formula, symmetry, case, functional, remark, result
Ir(111) with 8.8 O per nm² on its terrace, -, "etch step *IrO2 + *O → IrO3(g) (the Ir is an adatom, and takes O from the terrace), 1.02 nm² cell", r2SCAN+rVV10, its electronic state is in doubt, zero-point correction to the activation barrier -0.03 eV
a bilayer of MoSiGeN4 (N-Ge-N-Mo-N-Si-N from the bottom) on WSi2N4 in AbBcBbA CbBaBbC stacking, -, "sites lettered from the bottom, anions in capitals, strained to a common lattice", rev-vdW-DF2, not checked against measurements, valence band maximum relative to the vacuum above -4.730 eV; conduction band minimum relative to the vacuum above -3.953 eV
elemental silicon (Si), "Fd3̄m, cubic", "vanadium interstitial at the 90° Shockley partial, Burgers vector 1/6⟨112⟩, line along ⟨110⟩, glide plane (111), core structure: glide set, with the single-period reconstruction, one defect per 15.4 Å of line", r²SCAN, -, "distance from V to its nearest atom (at the core, charge +1) 2.42 Å; Löwdin charge of V (at the core, charge +1) 0.66 e; Hirshfeld moment of V (at the core, charge +1) 1.83 μB; distance of its best site from the core's centre (charge +1) 3.2 Å; excess Voronoi volume of its best site in the clean core (charge +1) 0.9 %"
Bi on Ru's site in amorphous Ru37Ta37N26, -, mean over sites, RPBE on r2SCAN geometries, not checked against measurements; a learned potential made the glass; only 1 site gave a value; sites were chosen for an easy hop of the host's atom, binding energy to a neighbouring Ru vacancy (positive if they attract) 0.12 eV
aqueous cleavage of the Si-N bond of SiCl(OH)2-NHSiH3 (a cluster model of nitride with leftover Cl) by H2PO4⁻, -, "1 M etchant, 3 more waters treated explicitly, associative channel", r2SCAN-D4/SMD//B3LYP-D4, this method missed its lab check, Gibbs energy of the product complex relative to the separated reactants (25 °C) -32.0 kJ/mol
3C-carborundum, -, "Pt_Si center, 3C polytype, charge 0, spin 1, about Cs symmetry, nucleus: Pt with 4 C at 2.04 to 2.05 Å, part of the defect and with the most spin", DD-PBE0 on HSE06 geometries, "transition-metal guests' couplings missed their lab check; the ground state is unsure; much of the isotropic part may be the PAW potential's error; the orbital term is left out, and may be large", isotropic ¹⁹⁵Pt hyperfine coupling a -451 MHz
hexagonal La₂O₃(0001) hydroxylated to 10.0 OH groups/nm², -, "O atom (in C4H13N2OZr; bonded to H and Zr; accepting an H bond from O) of the adsorbed product of the step O-Zr(NMe2)3* + H2O → O-Zr(NMe2)2(OH)* + HNMe2 (earlier: Zr(NMe2)4 binds at O-H and loses NMe2 as HNMe2), adsorbate coverage of 0.83 per nm²", PBEsol ΔSCF on r2SCAN+rVV10 geometries, "its lab check passed, but had no case like this; one of several forms of this termination; the surface is metastable, as it has a lower form; the substrate's O line converged slowly; the product may have lower forms; a little less sure, as it converged slowly", core-level O 1s binding-energy shift (relative to the substrate's own line) 1.99 eV
boron nitride (BN), "F4̄3m, cubic", "Si_B–V_B, charge 0, spin 1, about Cs symmetry, nucleus: N with 3 B at 1.50 to 1.52 Å, 2.8 Å from the atom with the most spin, mean of 2 alike", PBEsol on HSE06 geometries, -, isotropic ¹⁴N hyperfine coupling a 16.7 MHz; axial ¹⁴N hyperfine coupling b (A∥ = a + 2b) 10.6 MHz; quadrupole coupling eQVzz/h of ¹⁴N 0.57 MHz; net spin on the atom (in its Voronoi cell) 0.408 electrons
reaction Ru(C2H5)Cp(CO)2* + O* → Ru(cyclo[CCHCHCHCH])(C2H5)(CO)2* + OH* on Ru(10-15) precovered with 5.9 O per nm², -, surface cell area 1.69 nm², optB88-vdW//rev-vdW-DF2, "the same calculation in rev-vdW-DF2 missed its lab check on clean surfaces' barriers; the barrier may be far too high, as the path may not begin at the reactant's lowest pose; the layer rearranges into a higher form than its reference, and a lower one may exist; the search may have missed a lower arrangement of the layer; the clean surface's cell may differ in width", "energy of the transition state less that on the clean surface, both relative to the gas 2.15 eV"
Cu substituting for Co at the coincidence interface of Si-terminated CoSi2(111) with bcc Ta(110), -, "areal solute density 1/1.22 nm⁻², commensurate 5:8 surface cells, θ = 24.7°, ε(Ta) = 0.5%, -1.5%", RPBE, "the same calculation in r2SCAN missed its lab check; an idealized interface, with no sites tried inside the Ta; the conductor would break within itself first", Rice-Wang change in the work of separation per solute atom (negative if embrittling) (solute on the Ta fracture surface) 0.22 eV
cubic boron monoarsenide, -, "Ca_B center, atoms exchanged with reservoirs of the pure elements", HSE, not converged with the cell's size; not checked against measurements, formation energy with Fermi level at valence band top (charge +1) 4.62 eV
monoclinic hafnium(IV) oxide, "P2₁/c, monoclinic", "C_O–S_O, charge -1, spin 1/2, on the O site with 4 Hf at a mean 2.20 Å and the O site with 3 Hf at a mean 2.08 Å, about C1 symmetry, nucleus: Hf with 5 O at 2.04 to 2.35 Å, 1 C at 2.17 Å and 1 S at 2.54 Å, 2.17 Å from the atom with the most spin", DD-PBE0 on HSE06 geometries, this charge is never the stable one; the isotropic part lacks core polarization, isotropic ¹⁷⁷Hf hyperfine coupling a -16.3 MHz; axial ¹⁷⁷Hf hyperfine coupling b (A∥ = a + 2b) 1.65 MHz
GeO₂-covered Ge(001), -, O atom (bonded to 2 Ge at 1.76 to 1.77 Å with an angle of 154°; 1.8 Å from the defect's centre; 0.5 Å into the Ge from the interface) at a Ge dangling bond (backed by two Ge and one O) (charge 0; spin moment 1 μB; 0.8 Å into the Ge from the interface) in a stack, r2SCAN ΔSCF on HSE06 geometries, atoms' shifts narrowly missed their lab check; one small model of the interface; the mean of any spin-split line, core-level O 1s binding-energy shift (relative to the same atom without the defect) -0.08 eV
BH₂ adsorbed on Rh(111) precovered with 2.5 Me-amd per nm², -, "1.57 nm² cell, Me-amd: N,N'-dimethylacetamidinate", rev-vdW-DF2, this method missed its lab check on clean surfaces, formation energy (against BH3(g) and H2(g)) -2.30 eV
anatase titanium(IV) oxide, -, "Bi_Ti center, total magnetization (μB): 1 for q = 0, 0 for q = -1", HSE, one charge is never the lowest (negative U); the host also self-traps holes; such energies were too low in their lab check, vertical emission energy if radiative (hole capture at charge -1) 1.44 eV; vertical photoionization energy (hole release from charge 0) 3.27 eV
"NH₂/NH-terminated a-Si₃N₄ (4.3 NH₂ nm⁻², 4.3 NH nm⁻²)", -, "etch step (*N)2(*NH)Si(NH2) + HF(g) → (*N)(*NH)SiF(NH2) + *NH (HF breaking the Si-N back bond (to *N), with a neighbouring group of the surface as the proton's relay), Si center with Si-N distances of 1.71, 1.71, 1.81 and 1.85 Å before reaction, 1.85 Å bond cleaved, 1.16 nm² simulation cell", transition-state theory on r2SCAN+rVV10, "this method missed its lab check on barriers; a higher saddle may lie on the way; its edge-sharing tetrahedra may be unusually reactive; one patch of a glass that a learned potential made; one site of one small amorphous model; the saddle covers only a later part of the step; the surface is metastable, as it has a lower form", "log10 of the rate of crossing the barrier in s⁻¹ (from the gas at 1 Torr, per free site, 250 °C) 1.0; log10 of the rate of crossing the barrier in s⁻¹ (from the gas at 1 Torr, per free site, 600 °C) 1.2; log10 of the rate constant of crossing the barrier in s⁻¹ (from an intermediate, 25 °C) -2.2; log10 of the rate constant of crossing the barrier in s⁻¹ (from an intermediate, 250 °C) 4.3; log10 of the rate constant of crossing the barrier in s⁻¹ (from an intermediate, 600 °C) 7.8"
reaction HCl* → Cl* + H* on Al-terminated Al₃Ti(110) precovered with 11.4 Cl per nm², -, surface cell area 1.4 nm², r2SCAN+rVV10//rev-vdW-DF2, not checked against measurements; the surface itself rearranges; the layer rearranges into a lower form than its reference; an adsorbed state may be short-lived; the layer has a lower arrangement that the search missed; may include a further rebuilding of the surface, reaction energy (each species adsorbed separately) -0.85 eV
rock-salt MgO with 2 Be for Mg in 16 formula units, -, "one quasi-random cell, stress-free, space group Cm, pseudocubic axes a ≤ b ≤ c", DFT-LDA, the same calculation in r2SCAN+rVV10 missed its lab check, soft-mode share of the ionic permittivity along a 0.14; soft-mode share of the ionic permittivity along b 0.14; soft-mode share of the ionic permittivity along c 0.13
non-crystalline In-Zn oxide of metal composition In:Zn = 1:1, -, "O atom (bonded to 3 In and 1 Zn; 2.92 Å from the defect) at an O vacancy with one H 4.6 Å away (charge -1; as H on metal; the missing O was bonded to 3 In and 1 Zn; the metals nearest to the vacant site are In at 1.7 Å, In at 2.3 Å, In at 2.5 Å, In at 2.5 Å and Zn at 3.5 Å)", HSE06 on r2SCAN geometries, "such values missed their lab check; a learned potential made the glass; it may ionize in a larger cell; metals trap two of the electrons, and in HSE06 such forms are almost never as stable as charge +1; the sign means little, as η is near 1", quadrupole coupling C_Q of ¹⁷O 2.66 MHz
"O vacancy with one H inside, in amorphous InYO (cation ratio In:Y = 5:1)", -, "q = +1, d(H–In) = 2.06, 2.07 Å, d(H–Y) = 2.36 Å, nearest H···O = 2.54 Å", r²SCAN, a learned potential made the glass; this method's wavenumbers just missed their lab check, highest harmonic wavenumber of H 1113 cm-1; Bader charge of H -0.55 e
amorphous In-Zn oxide (In:Zn = 5:1), -, "O atom (bonded to 2 In and 2 Zn; 2.91 Å from the defect) at an O vacancy holding two H (charge 0; as two H on metals; the missing O was bonded to 2 In and 1 Zn; nearest metals Zn at 1.9 Å, In at 2.2 Å, In at 2.4 Å, Zn at 3.2 Å and In at 3.4 Å)", r²SCAN, not checked against measurements; a learned potential made the glass; the structure isn't a minimum in HSE06; with the core hole its sign may differ, initial-state O 1s binding-energy shift (relative to its element's mean in the defect-free film) 0.08 eV; initial-state O 1s binding-energy shift (relative to the same atom without the defect) 0.40 eV
oxidation of the Si–H bond in SiF₃-H by H₂SO₅ in aqueous solution, -, "3 additional explicit water molecules, 1 M preassociated etchant, stepwise oxidation", ωB97M-V/SMD//B3LYP-D4, this method missed its lab check; the change with temperature is unreliable, "Gibbs energy barrier at 80 °C (largest rise from the reactants or any minimum reached first) 113.4 kJ/mol; log10 of the Eyring rate per bond in s⁻¹ (80 °C, 1 mol/L of preassociated etchant) -3.9; Gibbs energy barrier at 130 °C (largest rise from the reactants or any minimum reached first) 122.4 kJ/mol; log10 of the Eyring rate per bond in s⁻¹ (130 °C, 1 mol/L of preassociated etchant) -2.9"
pentatitanium trisilicide (Ti₅Si₃), "P6₃/mcm, hexagonal", "migration of the He interstitial, along the [001] axis of maximum diffusivity", RPBE + harmonic transition-state theory on rescaled r2SCAN geometries and vibrations, not checked against measurements, log10 of the diffusivity in m²/s (100 °C) -8.9; log10 of the diffusivity in m²/s (400 °C) -7.0; log10 of the diffusivity in m²/s (800 °C) -6.1; activation energy of diffusion (Arrhenius slope at 400 °C) 0.32 eV; log10 of the diffusion prefactor D0 in m²/s (400 °C) -4.6
orthorhombic Hf0.5Zr0.5O2(100) on amorphous SiO2, -, O atom (bonded to 1 Si at 1.60 Å and 1 Hf at 2.03 Å with an angle of 100°; 4.4 Å from the defect's centre; 0.7 Å into the amorphous SiO2 from the interface) at an O vacancy (charge 0; 0.6 Å into the amorphous SiO2 from the interface) in a stack, HSE, one small model of the interface; the alloy is an ordered stand-in; includes a wider rearrangement of the stack, intrinsic-atomic-orbital (IAO) charge of O (ground state) -0.87 e
clean Mo(110) surface, -, "band of the symmetric Mo-F stretch of F bonded to three Mo (one mode per cell) at the reacting site after the step WF6 → WF5* + F*, cell area 1.1 nm²", r2SCAN+rVV10, the product may have lower forms, mean length of the stretching bonds 2.182 Å; Cartesian force constant between the bond's two atoms (along the bond) 5.6 eV/Å²
the gas-phase ligand exchange AlHF2 + BH3 → AlH2F + BH2F, -, -, CCSD(T)//ωB97X-D3(BJ), not checked against measurements, reaction enthalpy at 298 K 41.2 kJ/mol
amorphous silicon oxycarbide with 9% C and no H (modelled as Si42C10O64), -, "reaction Si-C + HCl → Si-Cl + H-C of one molecule with one Si-C bond, at one 1.89 Å bond picked as typical, with the attacked Si bonded to 3 O and 1 C, and the leaving C to 4 Si at angles of 107°, 114° and 117° to the bond", r2SCAN+rVV10, this method missed its lab check on reaction energies; the glass is a bond-switching model, "reaction energy (from the free gas and the empty glass, negative if favourable) 1.78 eV"
wurtzite gallium mononitride, -, "Be_Ga–Mg_Ga, total magnetization (μB): 1 for q = -1, 0 for q = -2", DD-r2SCAN, "the pair isn't bound at some charges; from an extrapolated curve; such barriers missed their lab check, and real ones can be far lower", Marcus capture barrier (electron capture at charge -1) 1.28 eV; classical capture barrier from the configuration-coordinate curves (hole capture at charge -2) 0.24 eV; Marcus capture barrier (hole capture at charge -2) 0.11 eV
α-cristobalite SiO₂(101) slab bearing 4.9 single silanols (≡Si-OH) per square nanometer of surface, -, "band of the Si-O stretch of OH bonded to Hf and Si (one mode per cell) at the reacting site before the step O-HfCl3* + H2S → O-HfCl2(SH)* + HCl (earlier: HfCl4 binds at O-H and loses Cl as HCl), cell area 1.6 nm²", r2SCAN+rVV10, "such values missed their lab check in r2SCAN+rVV10; less sure, as it couples to atoms that were held", harmonic wavenumber 830 cm-1; harmonic wavenumber with D in place of H 808 cm-1
intermediate species in the vapor-phase ligand exchange of VOCl₃ with Al(C₂H₅)₃ producing VO(C₂H₅)Cl₂ and Al(C₂H₅)₂Cl, -, "singlet state, reacting bonds present: old V–Cl and new V–C only", ωB97X-D3(BJ), -, V-Cl distance (bond that the reaction breaks) 2.22 Å; V-Cl Mayer bond order (bond that the reaction breaks) 1.06; Al-C distance (bond that the reaction breaks) 2.60 Å; Al-C Mayer bond order (bond that the reaction breaks) 0.18; V-C distance (bond that the reaction forms) 2.13 Å; V-C Mayer bond order (bond that the reaction forms) 0.96
"Zn₂SnO₄ (P₄₁₂₂) with Ta replacing 25% of the Sn atoms, i.e. 3.1×10²¹ Ta atoms per cm³", -, "regularly spaced neutral dopants, constrained to the pristine r2SCAN cell, no SO coupling", HSE06 on r2SCAN geometries, this method missed its lab check, rise of the absorption edge (undoped host with as many electrons in rigid bands) 1.940 eV; optical effective mass (undoped host with as many electrons in rigid bands) 0.567 m_e; unscreened plasma energy (undoped host with as many electrons in rigid bands) 2.74 eV
a Si vacancy near the interface of SiO2 on Si(111), -, "1.5 Å into the Si from interface 2, at a site bonded to 4 Si", HSE, one site in one model; the defect moves or rebonds away from this site; includes a wider rearrangement of the stack; the carrier is trapped on other atoms nearby; this method missed its lab check, effective correlation energy U (charge 0) 1.14 eV